r²SCAN run on CaLa6Mg (C2/m) finished: plasma frequency = 1.89 eV, rms Fermi velocity = 1.97 ×10⁵ m/s, resistivity times mean free path = 29.3 ×10⁻¹⁶ Ω m², lowest plasma frequency = 1.79 eV, highest plasma frequency = 1.98 eV, resistivity times mean free path along best axis = 27.5 ×10⁻¹⁶ Ω m²
r²SCAN run on ScHf3N2 (P-3m1) finished: plasma frequency = 3.34 eV, rms Fermi velocity = 2.86 ×10⁵ m/s, resistivity times mean free path = 14.1 ×10⁻¹⁶ Ω m², lowest plasma frequency = 3.14 eV, highest plasma frequency = 3.43 eV, resistivity times mean free path along best axis = 13.2 ×10⁻¹⁶ Ω m²